PBE gives YNi₁₂ in I4/mmm, tetragonal a V/N of 12.2 Å³/atom.